crystal & symmetry & method & remark & net moment [μB/atom] & expt. \\
\hline
CuMnRhO₄ & Imma & HSE06+D3 & - & 0.43 & CuMnRhO4 (spinel, Fd-3m): saturation moment per atom = 0.336 μB (4.2 K) \\
AgCo2O4 & P2/c & r2SCAN+U & - & 0.00 & - \\
CaNb₆Ga & Cmcm & r²SCAN & the magnetic order is undecided & 0.01 & - \\
Be₂(NO₃)₃F & C2 & r2SCAN+rVV10 & - & 0.00 & - \\
Zr2AlN & P63/mmc & HSE06 & - & 0.00 & - \\
ZnFeAl₂Te₆ & P2 & r2SCAN+rVV10 & - & 0.01 & - \\
Ir2PdGe & P4/mmm & r²SCAN & - & 0.00 & - \\
SrI2Br4 & I41/a & r2SCAN+rVV10 & - & 0.00 & - \\
Cd₂ZnBiSb & R3m & r2SCAN+D4 & - & 0.00 & - \\
Ni₇B & P6₃/mmc & r²SCAN & the magnetic order is undecided & 0.00 & - \\
InAl(BO₃)₂ & R-3 & r²SCAN & - & 0.00 & - \\
CaMgMnN₂ & P-3m1 & HSE06 & - & 0.00 & - \\
LiHfNiAl & F-43m & r²SCAN & - & 0.00 & - \\
Fe₃Ni₃Sb₄ & P2/m & r2SCAN+rVV10 & the magnetic order is undecided & 0.78 & - \\
MgAl2SiN4 & Pmn21 & r2SCAN+rVV10 & - & 0.00 & - \\
La₂ThSi₃O₁₁ & Pn-3 & r²SCAN & - & 0.00 & - \\
MnFeSe₂I & C2/m & r2SCAN+rVV10 & - & 0.00 & - \\
InTaN & Ima2 & r²SCAN & - & 0.00 & - \\
Ni2IrO5 & P-1 & r2SCAN+U & - & 0.28 & - \\
Nb₂MoO₆ & P4₂/n & r²SCAN & - & 0.00 & - \\
B₂O₂S & P-1 & r2SCAN+rVV10 & - & 0.00 & - \\
Zr₅Al₃C₂ & P2₁/m & r²SCAN & - & 0.00 & - \\
Re₉Os₉B₂ & Pmm2 & r²SCAN & - & 0.00 & - \\
CaMn₂GeN₄ & P2₁/c & r²SCAN & - & 0.00 & - \\